Calculated properties

Crystal & Symmetry & Functional & Remark & Result \\
\hline
orthorhombic PbAuCsTe2 & Cmme & r2SCAN & - & hole effective mass (harmonic mean over directions) 0.693 mₑ \\
monoclinic La3Sr3P3Te2Se & Cm & optB88-vdW & - & hole effective mass (harmonic mean over directions) 0.488 mₑ \\
monoclinic GaZnAgS3 & Cm & rev-vdW-DF2 & doubtful & hole effective mass (harmonic mean over directions) 1.101 mₑ \\
cubic BiSrK & F-43m & PBEsol & doubtful & hole effective mass (harmonic mean over directions) 1.002 mₑ \\
HfAuIn & F-43m & PBEsol & doubtful: two programs disagree under PBEsol & hole effective mass (harmonic mean over directions) 0.695 mₑ \\
trigonal AlMgTlCl6 & P312 & LDA & - & hole effective mass (harmonic mean over directions) 0.641 mₑ \\
rhombohedral TlCdP3O6 & R3 & PBEsol & doubtful & hole effective mass (harmonic mean over directions) 1.538 mₑ \\
trigonal PtZr2S4Se2 & P3m1 & r²SCAN+D3(BJ) & - & hole effective mass (harmonic mean over directions) 1.372 mₑ \\
monoclinic BiLaRb2S4 & P2/m & r2SCAN & - & hole effective mass (harmonic mean over directions) 0.721 mₑ; largest normal-mode wavenumber at the simulation cell's Brillouin-zone center 257.4 cm-1 \\
Bi2Sb2S2Te3Se & Cm & optB86b-vdW & doubtful & hole effective mass (harmonic mean over directions) 0.270 mₑ \\
BaAlGaTe4 & P-42m & r2SCAN & - & hole effective mass (harmonic mean over directions) 0.661 mₑ; largest normal-mode wavenumber at the simulation cell's Brillouin-zone center 330.6 cm-1; enthalpy of mixing ΔH_mix from the P4/nbm end members BaAl2Te4 and BaGa2Te4 1.465 meV atom⁻¹ \\
triclinic NbS2F2 & P-1 & r²SCAN+D3(BJ) & doubtful & hole effective mass (harmonic mean over directions) 3.696 mₑ \\
trigonal Bi4SnS7 & P-3m1 & LDA & - & hole effective mass (harmonic mean over directions) 0.568 mₑ; VRH shear modulus G 31.10 GPa; modulus of elasticity (Hill average) 77.22 GPa; C11 109.0 GPa; C12 31.19 GPa \\
tetragonal SrBaSbF & P4/nmm & LDA & - & hole effective mass (harmonic mean over directions) 0.713 mₑ \\
orthorhombic Zn4HgSe4Te & Imm2 & r²SCAN+SOC & - & hole effective mass (harmonic mean over directions) 0.186 mₑ \\
Mg3Zn4Te7 & R3m & PBEsol & - & hole effective mass (harmonic mean over directions) 0.279 mₑ; VRH shear modulus G 16.74 GPa; modulus of elasticity (Hill average) 44.47 GPa; C11 69.54 GPa; C12 30.38 GPa \\
rhombohedral TaScMg2O6 & R3 & PBEsol & - & hole effective mass (harmonic mean over directions) 2.102 mₑ; VRH shear modulus G 88.41 GPa; modulus of elasticity (Hill average) 225.6 GPa; C11 299.8 GPa; C12 124.8 GPa \\
RbKZrF6 & P312 & TASK & doubtful & hole effective mass (harmonic mean over directions) 6.240 mₑ \\
tetragonal Ti2SiGeO8 & I-4m2 & r2SCAN & doubtful & hole effective mass (harmonic mean over directions) 1.927 mₑ \\
trigonal Al5InP6 & P3m1 & LDA & - & hole effective mass (harmonic mean over directions) 0.371 mₑ \\
monoclinic ThCdAg2Te4 & P2/m & r²SCAN+SOC & - & hole effective mass (harmonic mean over directions) 0.382 mₑ \\
monoclinic YSAt & P2_1/m & PBEsol & - & hole effective mass (harmonic mean over directions) 0.585 mₑ; VRH shear modulus G 6.79 GPa; modulus of elasticity (Hill average) 17.22 GPa; Poisson's ratio (Voigt–Reuss–Hill average) 0.268; longitudinal wave velocity of the polycrystalline aggregate 2.032 km s⁻¹ \\
monoclinic Bi2SrBaO2Te3 & Cm & OFR2 & - & hole effective mass (harmonic mean over directions) 0.316 mₑ \\
rhombohedral InSbGeSe4 & R3m & r²SCAN+rVV10 & - & hole effective mass (harmonic mean over directions) 0.503 mₑ \\